DFT results

| Formula | Space group | Case | Theory | Remark | Result |
|---|---|---|---|---|---|
| CsPbCO3F | P-6m2 | under biaxial strain of +1.5% in the (0001) plane | PBEsol | - | wavenumber of the lowest-lying optical phonon at the Brillouin zone centre (negative if imaginary) 24.27 cm^-1 |
| Sc2In2AlN5 | R-3m | at 3 GPa | r2SCAN | - | wavenumber of the lowest-lying optical phonon at the Brillouin zone centre (negative if imaginary) 99.18 cm^-1; directionally averaged lattice thermal conductivity κL at room temperature 9.413 W/m·K; κ_lat ⊥ c at room temperature 10.57 W/m·K; lattice thermal conductivity parallel to c (300 K) 7.102 W/m·K; average lattice thermal conductivity of the isotopically pure crystal at room temperature 9.422 W/m·K |
| hcp Ru | P63/mmc | - | rev-vdW-DF2 | doubtful: the k-mesh, or the interpolation on it, may be too coarse | wavenumber of the lowest-lying optical phonon at the Brillouin zone centre (negative if imaginary) 195.8 cm^-1 |
| La3BiS3 | C2/m | - | r2SCAN | - | wavenumber of the lowest-lying optical phonon at the Brillouin zone centre (negative if imaginary) 29.58 cm^-1 |
| La2TaNb3Co4 | C222 | - | r2SCAN | - | wavenumber of the lowest-lying optical phonon at the Brillouin zone centre (negative if imaginary) 74.01 cm^-1 |
| InGaAl2N4 | R-3m | at 5 GPa | r2SCAN | - | wavenumber of the lowest-lying optical phonon at the Brillouin zone centre (negative if imaginary) 120.6 cm^-1; directionally averaged lattice thermal conductivity κL at room temperature 13.67 W/m·K; κ_lat ⊥ c at room temperature 15.22 W/m·K; lattice thermal conductivity parallel to c (300 K) 10.56 W/m·K; average lattice thermal conductivity of the isotopically pure crystal at room temperature 13.72 W/m·K |
| ZrSn2S5Se | P3m1 | - | MACE-MPA-0+D3(BJ) (machine-learned potential) | - | wavenumber of the lowest-lying optical phonon at the Brillouin zone centre (negative if imaginary) 25.00 cm^-1 |
| Y2AsN | P4/mmm | at 5 GPa | PBEsol | - | wavenumber of the lowest-lying optical phonon at the Brillouin zone centre (negative if imaginary) -155.5 cm^-1 |